Computed values

## low quartz (SiO₂), Ga_Si–C_Si center, charge 0, spin 1/2, about C1 symmetry, nucleus: O with 2 Si at 1.60 to 1.62 Å, 2.58 Å from the atom with the most spin
DD-PBE0 on HSE06 geometries results
isotropic hyperfine parameter a for ¹⁷O: -4.45 MHz
¹⁷O anisotropic hfi parameter (A∥ − a)/2: -6.93 MHz
¹⁷O NQCC: -5.48 MHz
atomic spin population (Voronoi partitioning): 0.033 electrons

## monoclinic HfO₂ (space group P2₁/c), Feᵢ, charge +1, spin 3/2, about Ci symmetry, nucleus: O with 4 Hf at 2.16 to 2.26 Å, 3.11 Å from the atom with the most spin, mean of 2 alike
DD-PBE0 on HSE06 geometries results
isotropic hyperfine parameter a for ¹⁷O: 1.31 MHz
¹⁷O anisotropic hfi parameter (A∥ − a)/2: -0.16 MHz
atomic spin population (Voronoi partitioning): -0.010 electrons